Simulation summary

LiInSn<sub>2</sub>O<sub>6</sub> (R3) was studied in DFT (PBEsol), where its lowest zone-centre optic mode frequency (negative when imaginary) equals 142.7 cm⁻¹, its average electronic part of the relative permittivity equals 4.619, its isotropically averaged refractive index n(λ → ∞) equals 2.149 and its refractive index difference n<sub>e</sub> − n<sub>o</sub> equals -0.026.
Cu2ScLaO2Te2 (P4mm, no. 99) was studied in SevenNet-l3i5 (machine-learned potential), where its lowest zone-centre optic mode frequency (negative when imaginary) equals 24.55 cm⁻¹.
half-Heusler TiRhSb was studied in DFT-LDA, where its lowest zone-centre optic mode frequency (negative when imaginary) equals 212.2 cm⁻¹.
RbLiZnF<sub>6</sub> (P312) was studied in PET-MAD-S 1.6 (machine-learned potential), where its lowest zone-centre optic mode frequency (negative when imaginary) equals 69.51 cm⁻¹.
Within DFT-LDA, Ga4SnSb2Te (I-42m) (at 2 GPa) is found to have a lowest zone-centre optic mode frequency (negative when imaginary) of 46.15 cm⁻¹.
Pd<sub>5</sub>Ag<sub>3</sub> (Cmmm) was studied in PET-OMat-S (machine-learned potential), where its lowest zone-centre optic mode frequency (negative when imaginary) equals 80.53 cm⁻¹.
Within DFT (PBEsol), HfZrGe2O8 (Cm) (at 20 GPa) is found to have a lowest zone-centre optic mode frequency (negative when imaginary) of 78.71 cm⁻¹, an average electronic part of the relative permittivity of 4.158 and an isotropically averaged refractive index n(λ → ∞) of 2.039.
Within DFT (PBEsol), Mg4Si3GeN8 (P1) (-1.2% uniaxial strain along [010]) is found to have a lowest zone-centre optic mode frequency (negative when imaginary) of 189.8 cm⁻¹, an average electronic part of the relative permittivity of 4.565 and an isotropically averaged refractive index n(λ → ∞) of 2.136.
Within HSE06 hybrid DFT, KBeSb (P6<sub>3</sub>/mmc) is found to have a lowest zone-centre optic mode frequency (negative when imaginary) of 45.14 cm⁻¹.
Y<sub>6</sub>WO<sub>12</sub> (R-3) was studied in DFT (PBEsol), where its lowest zone-centre optic mode frequency (negative when imaginary) equals 110.3 cm⁻¹.
K<sub>2</sub>PbGeBr<sub>6</sub> (R3) (pressurized to 6 GPa) was studied in DFT-LDA, where its lowest zone-centre optic mode frequency (negative when imaginary) equals 36.59 cm⁻¹.
Within r2SCAN meta-GGA, La<sub>4</sub>Pt<sub>3</sub>O<sub>8</sub> (I4/mmm) is found to have a lowest zone-centre optic mode frequency (negative when imaginary) of -31.80 cm⁻¹.
Within MACE-MPA-0 (machine-learned potential), Ag<sub>10</sub>PtAu (Fmmm) (biaxially strained by -1.5% in the (100) plane) is found to have a lowest zone-centre optic mode frequency (negative when imaginary) of 45.49 cm⁻¹.
CuAl2-type In<sub>2</sub>Cu ([001], [100] shear strain component = +3%) was studied in HISS, where its lowest zone-centre optic mode frequency (negative when imaginary) equals 69.42 cm⁻¹.
Y<sub>2</sub>AsN (P4/mmm) (pressurized to 2.5 GPa) was studied in WC, where its lowest zone-centre optic mode frequency (negative when imaginary) equals -164.8 cm⁻¹.
In<sub>4</sub>As<sub>2</sub>NP (Cm) (uniaxially strained by +1% along [001]) was studied in r2SCAN meta-GGA, where its lowest zone-centre optic mode frequency (negative when imaginary) equals 37.25 cm⁻¹.
Within PET-OMat-S+D3(BJ) (machine-learned potential), ZrVI<sub>6</sub> (P-31m) (remark: not the ground state) is found to have a lowest zone-centre optic mode frequency (negative when imaginary) of 53.60 cm⁻¹.
Pb<sub>2</sub>GeSiS<sub>8</sub> (C2/m) was studied in r2SCAN meta-GGA, where its lowest zone-centre optic mode frequency (negative when imaginary) equals -60.87 cm⁻¹.
Within HSE06 hybrid DFT, Mo<sub>2</sub>NiGa (F-43m) (keeping the Fe<sub>2</sub>NiGa lattice) is found to have a lowest zone-centre optic mode frequency (negative when imaginary) of 243.1 cm⁻¹.
BaSr<sub>2</sub>HfSn<sub>2</sub>O<sub>9</sub> (P3m1) was studied in DFT (PBEsol), where its lowest zone-centre optic mode frequency (negative when imaginary) equals -121.5 cm⁻¹.
Within DFT (PBEsol), orthorhombic ZrMo<sub>2</sub>O<sub>8</sub> is found to have a lowest zone-centre optic mode frequency (negative when imaginary) of 28.17 cm⁻¹, an average electronic part of the relative permittivity of 3.753 and an isotropically averaged refractive index n(λ → ∞) of 1.937.
In6P2As3Sb (P-4m2) was studied in r2SCAN meta-GGA, where its lowest zone-centre optic mode frequency (negative when imaginary) equals 34.90 cm⁻¹.
Within optB88-vdW, Ba<sub>2</sub>IrZnN (P4/mmm) is found to have a lowest zone-centre optic mode frequency (negative when imaginary) of 22.61 cm⁻¹.
Within MACE-MPA-0 (machine-learned potential), Ni<sub>2</sub>Cu<sub>3</sub> (C2/m) is found to have a lowest zone-centre optic mode frequency (negative when imaginary) of 157.3 cm⁻¹.